According to transition-state theory on r2SCAN+rVV10, the reaction O-H* + Ru(tmm)(CO)3 → O-Ru(CO)3(tmm·H)* (Ru(tmm)(CO)3 = tricarbonyl(trimethylenemethane)ruthenium) at a full inhibitor layer of benzotriazole (bound by benzotriazole + OH* → C6H4N3* + H2O; 2.1 per nm²), less one molecule per cell, on amorphous SiO₂ surface with an OH density of 4.1 nm⁻² (lateral cell area 1.45 nm², under 10 Pa of gas) (remark: not checked against measurements; a lower path may exist; one patch of a glass that a learned potential made; the reference layer relaxed to a lower form; the slab has a lower form; with estimated vibrations) has an Arrhenius activation energy of the surface reaction starting from the adsorbed state at 250 °C of 1.48 eV, a log10 of the first-order pre-exponential factor for reaction of the adsorbed species in s⁻¹ at 250 °C of 13.0, a log10 of the rate constant from the adsorbed state in s⁻¹ at 250 °C of -1.3, a log10 of the back-reaction rate constant in s⁻¹ at 250 °C of -0.6 and a log10(forward TOF / s⁻¹) at 250 °C, without the back reaction of -8.7. At the transition-state theory on r2SCAN+rVV10 level, the reaction Mo(PhEt)2 → C16H19Mo* + H* (by C-H scission; Mo(PhEt)2 = bis(ethylbenzene)molybdenum) at a full inhibitor layer of bis(dimethylamino)dimethylsilane (bound by SiMe2(NMe2)2 → SiC4H12N* + C2H6N*; 1.3 per nm²), less one molecule per cell, on clean W(110) (lateral cell area 1.48 nm², under 10 Pa of gas) (remark: not checked against measurements; crowded by its periodic images; with estimated vibrations) shows an Arrhenius activation energy of the surface reaction starting from the adsorbed state at 250 °C of 0.47 eV, a log10 of the first-order pre-exponential factor for reaction of the adsorbed species in s⁻¹ at 250 °C of 13.1 and a log10 of the rate constant from the adsorbed state in s⁻¹ at 250 °C of 8.6.